Simulation summary

r²SCAN gives La2 O6 Rh1 Zn1 (#14) (remark: without LO-TO splitting) a maximum zone-center phonon frequency (no LO-TO splitting) of 642 cm^-1.
r²SCAN gives As2 Si1 Zn1 (#160) (remark: without LO-TO splitting) a maximum zone-center phonon frequency (no LO-TO splitting) of 439 cm^-1.
r2SCAN+U predicts that F6 K1 Ni1 Rb2 (#139) (remark: has imaginary modes; without LO-TO splitting) has a maximum zone-center phonon frequency (no LO-TO splitting) of 631 cm^-1.
r²SCAN gives Pt2CuIn (P4/mmm) (remark: without LO-TO splitting) a maximum zone-center phonon frequency (no LO-TO splitting) of 193 cm^-1.
r2SCAN+rVV10 gives B1 Cs3 P2 (#15) (remark: without LO-TO splitting) a maximum zone-center phonon frequency (no LO-TO splitting) of 1138 cm^-1.
r2SCAN+U predicts that Hf1 Mn1 O6 Ta1 (#102) (remark: has imaginary modes; without LO-TO splitting) has a maximum zone-center phonon frequency (no LO-TO splitting) of 812 cm^-1.
r2SCAN+rVV10 predicts that La1 Sb1 Sc1 (#139) (remark: without LO-TO splitting) has a maximum zone-center phonon frequency (no LO-TO splitting) of 229 cm^-1.
r2SCAN+U predicts that Ba1 K1 Mn1 O4 (#62) (remark: without LO-TO splitting) has a maximum zone-center phonon frequency (no LO-TO splitting) of 858 cm^-1.
r²SCAN predicts that Bi16 O25 (#121) (remark: has imaginary modes; without LO-TO splitting) has a maximum zone-center phonon frequency (no LO-TO splitting) of 655 cm^-1.
r²SCAN gives Mn3SnC (Pm-3m) (remark: without LO-TO splitting) a maximum zone-center phonon frequency (no LO-TO splitting) of 555 cm^-1.
r²SCAN gives Na3Mg2P5O16 (P2/c) (remark: without LO-TO splitting) a maximum zone-center phonon frequency (no LO-TO splitting) of 1299 cm^-1.
r2SCAN+U gives SrMgCr(PO4)2 (P-1) (remark: without LO-TO splitting) a maximum zone-center phonon frequency (no LO-TO splitting) of 1153 cm^-1.
r2SCAN+rVV10 predicts that Ca1 Cu1 La1 Se3 (#63) (remark: without LO-TO splitting) has a maximum zone-center phonon frequency (no LO-TO splitting) of 197 cm^-1.
r2SCAN+rVV10 gives WTe2 (P-6m2) (remark: without LO-TO splitting) a maximum zone-center phonon frequency (no LO-TO splitting) of 248 cm^-1.
r²SCAN gives B2 MnNi (#221) (remark: without LO-TO splitting) a maximum zone-center phonon frequency (no LO-TO splitting) of 262 cm^-1.
r²SCAN gives Ba2 F1 O3 Sc1 (#107) (remark: without LO-TO splitting) a maximum zone-center phonon frequency (no LO-TO splitting) of 500 cm^-1.